Simulation summary

| compound | system | theory | remark | quadrupole coupling C_Q of ⁶⁷Zn [MHz] | field-gradient asymmetry η |
|---|---|---|---|---|---|
| InGaZnO4 with an amorphous structure | Zn atom (bonded to 5 O; 2.88 Å from the defect) at interstitial H (charge -1; as a hydroxyl; nearest metals Zn at 2.4 Å, Zn at 2.4 Å, Zn at 2.4 Å, Zn at 2.9 Å and Zn at 3.0 Å) | r²SCAN | such values missed their lab check; a learned potential made the glass; metals trap two of the electrons, and in HSE06 such forms are almost never as stable as charge +1; includes a lasting rearrangement of the glass | -16.5 | 0.15 |